At the HSE06 level, Hf2VSeS5 (Cm) (under 2 GPa pressure) (remark: doubtful) shows a computed band gap of 0.40 eV. According to HSE06+D3, SnAl2MgO6 (P-3m1) has a computed band gap of 1.65 eV. According to HSE06, CSe2 (P42/mnm) (at a pressure of 4 GPa, P41212 starting geometry) has a computed band gap of 1.52 eV. At the PBEsol level, CuK2 (P6/mmm) shows a computed band gap of 0.00 eV. At the HSE06 level, Cu3Sr2O5 (Cmmm) (uniaxially strained by -1.6% along [100]) shows a computed band gap of 0.00 eV. According to GW (G0W0@PBEsol), Ta3NbO10 (Cm) has a computed band gap of 3.22 eV. According to TPSSh, C16H24Br4CuN2 (C2) (lattice parameters set to C16H24Cl4CuN2 values) has a computed band gap of 1.60 eV. At the r2SCAN level, HfLiNO (Pmmn) shows a computed band gap of 2.40 eV. At the DD-RSH-CAM level, Be2F3I (Cm) (+1.5% [010] uniaxial strain, lateral dimensions fixed) shows a computed band gap of 8.45 eV. At the HSE06 level, MoPd7 (I4/mmm) (-2.25% biaxial strain in the (100) plane) shows a computed band gap of 0.00 eV. At the revPBE0 level, Zn2Hg2MgTe5 (C2221) shows a computed band gap of 1.77 eV. At the r2SCAN level, NbTa3N4 (Imm2) (ε_biax = -0.5% in the (010) plane) shows a computed band gap of 0.00 eV.